First-principles data

β-Si3N4(0001) with 6.0 NH2 and 6.0 NH per nm², reaction N-SiH2I* + NH2 → N-SiH2(NH2)* + I (ligand's substitution by a radical; following N-H* + SiH2I2 → N-SiH2I* + HI; the grafted Si is bonded to one NH of the surface), 1.50 nm² cell / r²SCAN+rVV10 / length of the newly formed Si–N bond in the product: 1.73 Å